DFT results

(11-20) Ru2Co3Ni surface (P3m1), 3.9 Å thick film / DFT-PBEsol / net moment 0.97 μB per atom
Mg2Sc2MnS6, film, in (110) orientation,, slab thickness of about 10 Å, surface indexed in the ordered cell / BLYP / net moment 0.45 μB per atom
TlNiO3 (thallium nickelate) (Pnma) / DFT-PBEsol / net moment 0.01 μB per atom
(0001) Fe2Co3 surface (R-3m), 8.1 Å thick film / DFT (r2SCAN) / net moment 2.32 μB per atom
NiTa2O6 (nickel tantalate) (P4_2/mnm) / HSE12s / net moment 0.22 μB per atom
WRh2Co, film, in (100) orientation,, ~8 Å thick ({0001} of the parent hexagonal lattice), outermost Co replaced by Mo / DFT (r2SCAN) / net moment 0.20 μB per atom
MnCoO4 (C2/m), sheet, 2 layers / r2SCAN+D3(BJ) / net moment 0.67 μB per atom
Tl2MnBr6 (Fm-3m) / DFT (r2SCAN) / net moment 0.33 μB per atom
(110) MoCo2Al surface (Fm-3m), 6.2 Å thick film / hybrid DFT (HSE06) / net moment 0.92 μB per atom
(101) CoIn2 surface (I4/mcm), 6.3 Å thick film / TASK (remark: doubtful: the cells may differ in a second way, such as a distortion that only some of them made, so their differences needn't come from the stated change) / net moment 0.49 μB per atom
Sr2Ru3O8 (C2/m), (110) surface, 5.4 Å film / DFT (r2SCAN) / net moment 0.15 μB per atom
TbRu2P2 (I4/mmm) / DFT-PBEsol / net moment 1.18 μB per atom
(001) Fe2Pd5 surface (C2/c), 7.0 Å thick film / HISS / net moment 1.15 μB per atom
(100) CuAl2-type iron digermanide surface, 5.8 Å thick film / DFT (r2SCAN) / net moment 0.77 μB per atom
Fe5Ni (C2/m) / hybrid DFT (HSE06) (remark: not the ground state) / net moment 2.43 μB per atom
(110) Mn3Fe4 surface (C2/m), 7.6 Å thick film / hybrid DFT (HSE06) (remark: doubtful: the result may owe much to the strain of another method's geometry) / net moment 2.93 μB per atom
(11-20) Co5Cu2 surface (R-3m), 6.2 Å thick film / DFT (LDA) / net moment 1.21 μB per atom
(11-20) Mn2Fe4Co surface (R3m), 6.1 Å thick film / DFT-PBEsol (remark: doubtful) / net moment 1.47 μB per atom
(110) Cs2NaTiBr6 surface (Fm-3m), 11.5 Å thick film / DFT-PBEsol / net moment 0.10 μB per atom
CaCo4As2, film, in (100) orientation,, about 14 Å thick, orientation given in the ordered crystal's axes, with antimony in place of the outermost arsenic / DFT-PBEsol (remark: doubtful) / net moment 0.33 μB per atom
(110) Heusler MnRh2Al surface, 4.2 Å thick film / DFT (r2SCAN) / net moment 1.16 μB per atom
Co2Ni (I4/mmm), (100) surface, 4.9 Å film / DFT (r2SCAN) / net moment 1.53 μB per atom
GdTe2 (gadolinium ditelluride) (P4/nmm), (100)-oriented surface, 6.6 Å thick film / hybrid DFT (HSE06) / net moment 2.39 μB per atom
(001) CrCu8 surface (I4/mmm), 5.4 Å thick film / HSEsol / net moment 0.52 μB per atom
FePt2Au (P4/mmm), (110) surface, 3.9 Å film / v2-sregTM / net moment 1.03 μB per atom
(100) PtPd3Ni4 surface (I4/mmm), 9.4 Å thick film / DFT (r2SCAN) / net moment 0.65 μB per atom
(100) MnFe8 surface (I4/mmm), 8.4 Å thick film / DFT-PBEsol / net moment 2.14 μB per atom
(0001) Mn2Ga2Sn surface (P-3m1), 14.9 Å thick film / optPBE-vdW / net moment 1.16 μB per atom
RuNi8 (I4/mmm), (110) surface, 10.5 Å film / DFT-PBEsol / net moment 0.54 μB per atom
Fe3Al2 (Fdd2), (100) surface, 8.6 Å film / DFT-PBEsol (remark: doubtful: the cells may differ in a second way, such as a distortion that only some of them made, so their differences needn't come from the stated change) / net moment 1.18 μB per atom
(001) TiPd4Ni3Ge4 surface (P-42m), 12.8 Å thick film / DFT-PBEsol / net moment 0.02 μB per atom
(100) MgMnGe surface (P4/nmm), 5.7 Å thick film / DFT-PBEsol / net moment 0.80 μB per atom